{"formula": "Nb2Cu", "sg": "P21/m", "xc": "OFR2", "electronic density of states near the Fermi level (within about 0.2 eV) [states/eV per atom]": 0.825}
{"formula": "RuTaCN", "sg": "Amm2", "xc": "DFT-PBEsol", "electronic density of states near the Fermi level (within about 0.2 eV) [states/eV per atom]": 0.491}
{"formula": "PbCdCu₂S₂Se₂", "sg": "No. 5", "xc": "r2SCAN+SOC", "electronic density of states near the Fermi level (within about 0.2 eV) [states/eV per atom]": 0.210}
{"formula": "CoRhFeSi", "sg": "No. 216", "case": "ε_[001] = -2%, uniaxial", "xc": "DFT (LDA)", "electronic density of states near the Fermi level (within about 0.2 eV) [states/eV per atom]": 1.464, "mean magnitude of the group velocity on the Fermi surface [10⁵ m/s]": 1.912, "electron spin polarization in an energy window around EF [%]": -66.85, "maximum local spin moment [μB]": 2.723}
{"formula": "PbSn₃Co₂", "sg": "No. 42", "case": "at a pressure of 4 GPa", "xc": "DFT-PBEsol", "electronic density of states near the Fermi level (within about 0.2 eV) [states/eV per atom]": 0.511}
{"formula": "NiMo", "sg": "No. 51", "case": "at the lattice parameters of MoRh", "xc": "DFT-PBEsol", "electronic density of states near the Fermi level (within about 0.2 eV) [states/eV per atom]": 1.038}
{"formula": "BiHf₂", "sg": "No. 139", "xc": "rMS-RPBEl", "electronic density of states near the Fermi level (within about 0.2 eV) [states/eV per atom]": 0.827}
{"formula": "Pt₃Ta", "sg": "No. 123", "xc": "AM05", "electronic density of states near the Fermi level (within about 0.2 eV) [states/eV per atom]": 0.770, "mean magnitude of the group velocity on the Fermi surface [10⁵ m/s]": 5.479}